Computed values

CaAgTe2 (space group P4/mmm) (constrained to the CaAgSe2 lattice) was studied in r2SCAN meta-GGA, where its density of states within about 0.2 eV of the Fermi energy equals 0.385 states/eV per atom and its mean magnitude of the group velocity on the Fermi surface equals 6.225 10⁵ m/s.
Ni2Si (space group Fm-3m) (constrained to the Pd2Si lattice) was studied in HSE06 hybrid DFT, where its density of states within about 0.2 eV of the Fermi energy equals 0.599 states/eV per atom and its largest single-site spin moment (m_max) equals 0.000 μB.
Within HSE06 hybrid DFT, Ti2CoNi (space group I4/mmm) (constrained to the Ti2CoAl lattice) is found to have a density of states within about 0.2 eV of the Fermi energy of 0.831 states/eV per atom.
CrCo4 (space group I4/m) was studied in DFT (PBEsol) (remark: doubtful), where its density of states within about 0.2 eV of the Fermi energy equals 1.466 states/eV per atom, its spin polarization near EF equals -20.97 % and its largest single-site spin moment (m_max) equals 1.011 μB.
Within r2SCAN+rVV10, Nb2N (space group I41/amd) (on the lattice of Mo2N) is found to have a density of states within about 0.2 eV of the Fermi energy of 0.396 states/eV per atom.
Within HSE06 hybrid DFT, D022-TiNi3 is found to have a density of states within about 0.2 eV of the Fermi energy of 0.361 states/eV per atom and a mean magnitude of the group velocity on the Fermi surface of 5.114 10⁵ m/s.
Within DFT-LDA, Mn2Al3Ga3 (space group C222) is found to have a density of states within about 0.2 eV of the Fermi energy of 0.467 states/eV per atom, a spin polarization near EF of 4.31 % and a largest single-site spin moment (m_max) of 1.713 μB.
FeCoGa (space group I4mm) was studied in DFT (PBEsol), where its density of states within about 0.2 eV of the Fermi energy equals 0.729 states/eV per atom, its mean magnitude of the group velocity on the Fermi surface equals 3.279 10⁵ m/s, its spin polarization near EF equals -38.88 %, its polycrystalline shear modulus in the Voigt-Reuss-Hill approximation equals 60.94 GPa, its aggregate Young's modulus Y (VRH) equals 163.2 GPa and its stiffness matrix element C11 equals 191.4 GPa.
Within DFT (PBEsol), Hf2CoNiSi4 (space group Pm) (on the lattice of Ti2CoNiSi4) is found to have a density of states within about 0.2 eV of the Fermi energy of 0.305 states/eV per atom.
Within r2SCAN meta-GGA, Sc3Au2Ga4 (space group C2/m) is found to have a density of states within about 0.2 eV of the Fermi energy of 0.470 states/eV per atom.
LaMgGa (space group P6_3/mmc) was studied in r2SCAN meta-GGA, where its density of states within about 0.2 eV of the Fermi energy equals 0.564 states/eV per atom.
Within r2SCAN meta-GGA, Pb2Si2CGe3 (space group Cmm2) is found to have a density of states within about 0.2 eV of the Fermi energy of 0.345 states/eV per atom.
C11b Cr2Al (space group I4/mmm) (2 GPa) was studied in DFT-LDA, where its density of states within about 0.2 eV of the Fermi energy equals 0.859 states/eV per atom and its mean magnitude of the group velocity on the Fermi surface equals 2.737 10⁵ m/s.
CdAg3 (space group P6_3/mmc) (-0.75% (0001) biaxial strain) was studied in MVS, where its density of states within about 0.2 eV of the Fermi energy equals 0.236 states/eV per atom.
Within vdW-DF-cx, alpha′-Ag3In (under uniaxial strain of +1.2% in the [110] direction) is found to have a density of states within about 0.2 eV of the Fermi energy of 0.296 states/eV per atom, a mean magnitude of the group velocity on the Fermi surface of 12.25 10⁵ m/s, a strain energy of 0.449 meV/atom and a uniaxial stress σ (positive in tension) of 0.639 GPa.
Within r2SCAN meta-GGA, MnNi6 (space group C2/m) is found to have a density of states within about 0.2 eV of the Fermi energy of 0.952 states/eV per atom, a spin polarization near EF of -68.83 % and a largest single-site spin moment (m_max) of 3.492 μB.
Within DFT-LDA, Na2TiN2 (space group P-3m1) is found to have a density of states within about 0.2 eV of the Fermi energy of 0.234 states/eV per atom.
InTe-II was studied in DFT-LDA, where its density of states within about 0.2 eV of the Fermi energy equals 0.441 states/eV per atom and its mean magnitude of the group velocity on the Fermi surface equals 10.53 10⁵ m/s.
B11 TiAu (space group P4/nmm) (+2% biaxial strain in the (001) plane) was studied in HSE06 hybrid DFT, where its density of states within about 0.2 eV of the Fermi energy equals 0.412 states/eV per atom and its mean magnitude of the group velocity on the Fermi surface equals 5.559 10⁵ m/s.
Within r2SCAN meta-GGA, CuZnGa2 (space group Cmcm) is found to have a density of states within about 0.2 eV of the Fermi energy of 0.239 states/eV per atom.
Within vdW-DF-cx, TaW2Sn (space group Ama2) is found to have a density of states within about 0.2 eV of the Fermi energy of 0.460 states/eV per atom.
Within r2SCAN+rVV10, HfTa2S2Se4 (space group P3m1) is found to have a density of states within about 0.2 eV of the Fermi energy of 0.592 states/eV per atom.
Within v2-sregTM, CeYNi2Bi2 (space group P-4m2) is found to have a density of states within about 0.2 eV of the Fermi energy of 0.500 states/eV per atom, a spin polarization near EF of 69.02 % and a largest single-site spin moment (m_max) of 0.804 μB.
TaRu2 (space group P6_422) was studied in TPSS, where its density of states within about 0.2 eV of the Fermi energy equals 1.222 states/eV per atom.
Within revTPSS, MoPd2 (space group Cmcm) is found to have a density of states within about 0.2 eV of the Fermi energy of 0.559 states/eV per atom.
Nb5Mo (space group Cmmm) (16 GPa) was studied in TASK, where its density of states within about 0.2 eV of the Fermi energy equals 1.012 states/eV per atom.
GeRhF6 (space group R-3) was studied in DFT (PBEsol), where its density of states within about 0.2 eV of the Fermi energy equals 0.388 states/eV per atom, its spin polarization near EF equals 97.77 % and its largest single-site spin moment (m_max) equals 0.674 μB.
Within r2SCAN meta-GGA, PdNiAu6 (space group I4/mmm) (+2% (001) biaxial strain) is found to have a density of states within about 0.2 eV of the Fermi energy of 0.387 states/eV per atom, a strain energy of 1.360 meV/atom and an average in-plane stress (tensile positive) of 0.747 GPa.
Within r2SCAN meta-GGA, Nb2Ru7 (space group C2/m) (constrained to the Nb2Ni7 lattice) is found to have a density of states within about 0.2 eV of the Fermi energy of 0.959 states/eV per atom.
Au4Ag2Cd3 (space group C2/m) (-1.6% biaxial strain in the (010) plane) was studied in PBEsol+D3(BJ), where its density of states within about 0.2 eV of the Fermi energy equals 0.306 states/eV per atom.
Fe4Co4N (space group I4/mmm) (+2.4% [110]/[001] shear strain) was studied in DFT (PBEsol), where its density of states within about 0.2 eV of the Fermi energy equals 1.012 states/eV per atom, its spin polarization near EF equals -52.84 %, its largest single-site spin moment (m_max) equals 2.426 μB, its strain energy equals 1.832 meV/atom and its shearing stress equals 2.386 GPa.
UPtIn (space group P-62m) was studied in HSE06 hybrid DFT, where its density of states within about 0.2 eV of the Fermi energy equals 0.335 states/eV per atom, its spin polarization near EF equals 9.78 % and its largest single-site spin moment (m_max) equals 2.003 μB.